Simulation summary

crystal	space group	functional	remark	result	measured
GaThTe	P4/nmm, tetragonal	r2SCAN+rVV10	-	magnetic moment 0.00 μB/atom	-
TiTa<sub>2</sub>O<sub>7</sub>	I-4m2, tetragonal	r2SCAN meta-GGA	-	formation energy -3.14 eV/atom	-
crystal of MoTe<sub>2</sub> grown at anion share 0.3 and a temperature of 650 °C, with arsenic doping of 10^18 per cm³	-	VASP (PBEsol)	-	log10 of the holes per cm³ 17.27; acceptor level 0.180 eV; supersaturation -0.250 eV	-
D in Pd with 15000 ppm Y at 100 °C	-	VASP (PBEsol)	-	migration barrier 0.292 eV; trap's binding energy 0.0385 eV; log10 of the apparent Sieverts' constant in mol/(m³ Pa^½) 3.57; log10 of the permeability in mol/(m s Pa^½) -7.109	-
TbNi2Si2	I4/mmm, #139	r2SCAN meta-GGA	4f moments left out	magnetic moment 0.00 μB/atom	-
Sr2AgO2At	R-3m	r2SCAN meta-GGA	-	density 5.68 g/cm³; energy above competing phases 92 meV/atom	-
CsCu<sub>4</sub>Au<sub>6</sub>	P4/mmm, tetragonal	DFT (PBE)	-	magnetic moment 0.00 μB/atom	-
SrCd2Br6	R-3	HSE06 hybrid DFT	-	computed band gap 4.20 eV	-
diamond (111) terminated with 2/3 F and 1/3 H	-	DFT (PBEsol)	-	grafting energy 0.692 eV per site	-
Rb<sub>2</sub>AgCl<sub>3</sub>	Pnma, orthorhombic	DD-r2SCANH with spin-orbit coupling	-	excess of the least direct gap over the band gap by DD-r2SCANH 0.00 eV	-
rock-salt PbTe (100)	Fm-3m, cubic	r2SCAN+rVV10	-	ionization potential 4.74 eV	PbTe (Fm-3m): ionisation energy 5 eV (photoemission threshold)
Li<sub>2</sub>Al<sub>3</sub>AsO<sub>8</sub> (11-23)	R-3m, rhombohedral	r2SCAN meta-GGA	may be polar	surface energy 1.70 J/m2	-
MgH<sub>2</sub>F<sub>4</sub>	Pnnm, orthorhombic	r2SCAN+rVV10	-	magnetic moment 0.00 μB/atom	-
NiOsIr<sub>2</sub>	I-4m2, tetragonal	r2SCAN meta-GGA	-	volume 13.4 Å³/atom	-
HfO2: monoclinic HfO2 with 2 C and 2 F added, and 2 O removed, structure be8ce1	-	our DFT code (PBEsol)	-	energy from the start -1.21 eV	-
Li3ZnInS4	Pc	r2SCAN meta-GGA	-	formation energy -1.19 eV/atom	-
BaAlSnH	P3m1, trigonal	r2SCAN+rVV10	-	volume 24.1 Å³/atom	-
ZrAu2	I4/mmm	r2SCAN meta-GGA	the magnetic order is undecided	largest atomic moment 0.22 μB; magnetisation 0.00 T; size of the spin polarisation at Fermi level 0.0 %; lead of parallel spins over the best other order -1 meV per magnetic atom	-
Si: the Si(001) surface with 1 As, 2 P and 2 H added, structure 16ea17	-	our DFT code (PBEsol)	-	energy from the start -1.26 eV	-
NaLi<sub>2</sub>TaSe<sub>4</sub>	P-42m, tetragonal	r2SCAN+rVV10	-	magnetic moment 0.00 μB/atom	-
BaIr2Al2	P4/nmm	DFT (PBE)	-	density 9.40 g/cm³; energy above competing phases 146 meV/atom; cohesive energy 5.28 eV/atom; states at Fermi level 0.48 per eV per atom	-
LaRu<sub>2</sub>Ga<sub>2</sub>B	P4/mmm, tetragonal	r2SCAN+rVV10	-	magnetic moment 0.00 μB/atom	-
I/F-terminated Ge(111) (I:F = 2:1, ε = −2%)	-	DFT (PBEsol)	-	grafting energy -0.491 eV per site	-
ScOsSi (11-21)	P-62m, hexagonal	RPBE	-	barrier to splitting gaseous N2 in RPBE 0.44 eV; barrier to splitting adsorbed N2 in RPBE 0.85 eV; transition-state energy for splitting N2 in RPBE 0.44 eV; adsorption energy of whole N2 in RPBE -0.42 eV	-